Simulation summary

Task: estimate the r²SCAN result for HoLiSe2 [R-3m, rhombohedral].
Answer: square root of the per-axis mean-square displacement (MSD) of Li at 0 K 0.119 Å, square root of the per-axis mean-square displacement (MSD) of Ho at 0 K 0.036 Å and square root of the per-axis mean-square displacement (MSD) of Se at 0 K 0.042 Å

Q: What does r2SCAN and r2SCAN+rVV10 give for In5P3S3 [Pmm2, orthorhombic]?
A: The ε∞ is 7.22, the lattice contribution to the static dielectric constant is 4.41, the index of refraction is 2.69, the linear birefringence is 0.052, the sub-bandgap reflectance is 0.209 and the high-frequency polarizability α∞ is 46.5 Å³ per formula unit.

Q: What does r2SCAN+U give for MgVF4 [Cmmm] (at 300 K)?
A: The a-axis lattice thermal conductivity is 14 W m⁻¹ K⁻¹, the lattice thermal conductivity along the b axis is 13 W m⁻¹ K⁻¹ and the κL along c is 22 W m⁻¹ K⁻¹.

Q: What does r2SCAN and r2SCAN+rVV10 give for niobium oxytribromide (NbOBr3) [P-42_1m, tetragonal] (remark: signs depend on the cell's orientation)?
A: The lattice contribution to the linear electro-optic coefficient r63 is -0.68 pm/V and the lattice contribution to the linear electro-optic coefficient r41 is -0.44 pm/V.

Task: estimate the r²SCAN result for Nb2BiCsO7 [Pmc2_1, orthorhombic].
Answer: static εr 24.7

Task: estimate the r²SCAN result for ScAuGe [F-43m] (at 300 K).
Answer: 3rd-order/2nd-order force ratio in percent for thermal displacements with classical statistics 16, percentage contribution of four-phonon processes to the scattering of heat-carrying phonons 8 and percentage contribution of tunneling to thermal conductivity 1

Task: estimate the r²SCAN result for YB [R-3m, rhombohedral].
Answer: ħω_max 80 meV

Q: What does r²SCAN give for V2Cr2C3 [C2/m]?
A: The r.m.s. amplitude of vibration of vanadium parallel to the a axis at 298 K is 0.052 Å, the b-axis RMS displacement of V at 298 K is 0.053 Å, the rms displacement of V along c at 298 K is 0.057 Å, the r.m.s. amplitude of vibration of chromium parallel to the a axis at 298 K is 0.066 Å, the b-axis RMS displacement of Cr at 298 K is 0.056 Å and the rms displacement of Cr along c at 298 K is 0.056 Å.

Q: What does r²SCAN give for Pb3Zn3WO14P2 [P321, trigonal]?
A: The E_f is -2.02 eV atom⁻¹.

Q: What does r2SCAN+U give for MnZr2TaO8 [C2/m] (at 600 K)?
A: The 3rd-order/2nd-order force ratio in percent for thermal displacements with classical statistics is 21, the percentage contribution of four-phonon processes to the scattering of heat-carrying phonons is 17 and the percentage contribution of tunneling to thermal conductivity is 22.

Q: What does r²SCAN give for cadmium oxide (CdO) [P3m1, trigonal] (remark: may be too low, without LO-TO splitting)?
A: The ω_max is 474 1/cm.

Task: estimate the r²SCAN result for sulvanite copper niobium sulfide [P-43m, cubic].
Answer: ω_max 442 1/cm, maximum ωLO(Γ) 442 1/cm, first moment of the normalized phonon density of states 212 1/cm, Debye characteristic temperature from the first moment of the phonon spectrum 406 K, width of the widest forbidden frequency range between phonon bands 140 1/cm and zero-point energy (ZPE) 39.4 meV per atom

Task: estimate the r²SCAN result for HfZr3O8 [I-42m].
Answer: constant-volume temperature coefficient of the bandgap at 300 K -0.58 meV/K, electron-phonon zero-point renormalization of the band gap (fixed lattice) -520 meV and phonon-induced band gap shift at 300 K (fixed lattice, including zero-point motion) -611 meV

Task: estimate the r²SCAN result for AlCuSeS [Cc, monoclinic].
Answer: square root of the per-axis mean-square displacement (MSD) of Cu at 0 K 0.053 Å, square root of the per-axis mean-square displacement (MSD) of Al at 0 K 0.052 Å, square root of the per-axis mean-square displacement (MSD) of Se at 0 K 0.041 Å and square root of the per-axis mean-square displacement (MSD) of S at 0 K 0.050 Å

Task: estimate the HSE06 + spin-orbit coupling result for TlKO [C2/m, monoclinic].
Answer: ni(900 K) 1.5e+15 per cm³

Task: estimate the r2SCAN + spin-orbit coupling result for AuCdSb [F-43m] (remark: The undoped crystal's own electrons and holes change the coefficient by 10 μV/K or more up to 10²¹ per cm³ at 300 K, up to 10²¹ at 600 K and up to 10²¹ at 900 K, and the second set's often at heavier doping and lower temperature too. Those values hang on the overlap, and on giving electrons and holes the same relaxation time. r2SCAN can close a real gap. HSE06 gives these bands no gap).
Answer: S (undoped, τ ∝ 1/DOS, 300 K) 2 uV/K, S (undoped, τ ∝ 1/DOS, 600 K) 2 uV/K and S (undoped, τ ∝ 1/DOS, 900 K) 2 uV/K

Q: What does HSE06 + spin-orbit coupling give for electrons in Ba3AsN [P63/mmc]?
A: The largest ratio of power factor to scattering time at 300 K is 6.1 ×10¹⁰ W/(m K² s), the largest ratio of power factor to scattering time at 600 K is 23 ×10¹⁰ W/(m K² s) and the largest ratio of power factor to scattering time at 900 K is 46 ×10¹⁰ W/(m K² s).

Task: estimate the r2SCAN+U+rVV10 result for nickel formate dihydrate (C2H6NiO6) [P2_1/c, monoclinic].
Answer: average frequency weighted by the Ni partial VDOS 218 1/cm, average frequency weighted by the H partial VDOS 1682 1/cm, average frequency weighted by the C partial VDOS 916 1/cm and average frequency weighted by the O partial VDOS 472 1/cm

Q: What does r²SCAN give for ScZnSn [P63/mmc]?
A: The room-temperature resistivity is 26.0 μΩ cm.

Task: estimate the r²SCAN result for Al2InP3 [Cc, monoclinic].
Answer: highest polar LO phonon frequency 478 1/cm

Q: What does r²SCAN give for NaSiBO4 [P6_3, hexagonal]?
A: The largest longitudinal piezoelectric stress constant is 0.50 C m⁻², the longitudinal piezoelectric d constant maximised over direction is 3.0 pC/N, the largest shear piezoelectric strain coefficient is 3.0 pC/N, the magnitude of the piezoelectric charge constant under hydrostatic pressure is 1.8 pC/N, the maximum longitudinal piezoelectric voltage coefficient g33* is 49.3 mV m/N and the maximum thickness-mode electromechanical coupling coefficient k_t² is 2.3 %.

Task: estimate the r2SCAN + spin-orbit coupling result for conduction electrons in Cu2BaO2 [I4_1/amd, tetragonal].
Answer: S (900 K, doping 1e+18 cm⁻³) -524 uV/K, S (900 K, doping 1e+19 cm⁻³) -328 uV/K and S (900 K, doping 1e+20 cm⁻³) -149 uV/K

Q: What does HSE06 + spin-orbit coupling give for conduction electrons in CdMgSi2As4 [I-4, tetragonal]?
A: The max. power factor/τ (Seebeck magnitude ≥ 100 μV/K, T = 300 K) is 3.2 ×10¹⁰ W/(m K² s) and the max. power factor/τ (Seebeck magnitude ≥ 100 μV/K, T = 600 K) is 39 ×10¹⁰ W/(m K² s).

Task: estimate the r²SCAN result for Y2SrS4 [Pnma, orthorhombic] (300 K).
Answer: a-axis lattice thermal conductivity of a single 100 nm grain 1.1 W m⁻¹ K⁻¹, intragranular κ_lat along the b axis (grain size 100 nm) 3.0 W m⁻¹ K⁻¹ and c-axis κph within one 100 nm crystallite 1.5 W m⁻¹ K⁻¹